{"formula": "V2GaN", "sg": "P63/mmc", "xc": "PBE", "density of states within about 0.4 eV of the Fermi level [states/eV per atom]": 0.758}
{"formula": "cubic inverse perovskite Sr3GeO", "xc": "r²SCAN", "formation energy [eV/atom]": -1.58}
{"formula": "VNbCN", "sg": "Pm", "xc": "PBEsol", "mean distance from V to its 6 nearest neighbours [Å]": 2.116}
{"formula": "ScInN2", "sg": "P3m1", "case": "1 + 1 superlattice", "xc": "PET-OMAD-S (machine-learned potential)", "elastic Debye temperature [K]": 406.1}
{"formula": "TiPtSi", "sg": "F-43m", "xc": "PBE", "hole mass (harmonic mean over directions) [m_e]": 0.754}
{"formula": "wurtzite AlN", "sg": "P63mc", "observed": "band gap = 6.0 eV (hexagonal)", "xc": "PBEsol", "theoretical band gap [eV]": 4.11}
{"formula": "CsNaAu2", "sg": "P4/mmm", "xc": "r²SCAN", "volume [Å³/atom]": 29.3}
{"formula": "Ti2MoWC2", "sg": "P3m1", "case": "2 + 2 superlattice", "xc": "LDA", "formation energy [eV/atom]": -0.51}
{"formula": "TiMoSeS", "sg": "P3m1", "xc": "PBE", "bulk modulus [GPa]": 150}
{"formula": "anti-Ruddlesden–Popper Ca4As2O", "xc": "PW91", "electron effective mass [m_e]": 0.25}
{"formula": "TaSiC2", "sg": "P63mc", "xc": "PBEsol", "formation energy [eV/atom]": 0.09}
{"formula": "AlGaPAs", "sg": "R3m", "case": "1 + 1 superlattice", "xc": "WC", "formation energy [eV/atom]": -0.43}